When CoNi4Si10 (C2/m) (+1.5% uniaxial strain along [010]) is calculated with DFT-PBE, the atomic volume is 13 Å³ per atom.
When trigonal Co2Ag2AlBi (P3m1) is calculated with DFT-PBE, the density of states within about 0.2 eV of the Fermi energy is 1.168 states/eV per atom, the spin polarization ratio near the Fermi energy is -65.37 % and the largest atomic spin magnetic moment is 1.416 μ_B.
When trigonal AuCu5I6 (P3m1) is calculated with r2SCAN+D3(BJ) (remark: doubtful: it includes the strain energy of another functional's geometry), the E_f is -0.3 eV/atom.
When rhombohedral ordered In0.6Al0.4N (R3m) is calculated with DFT-HSE06, the theoretical lowest direct bandgap is 1.400 eV. When In0.6Al0.4N (alloy, P63mc) is measured, the optical gap is 2.3 eV (film, 298 K, apparent gap, high residual carrier concentration, optical transmittance).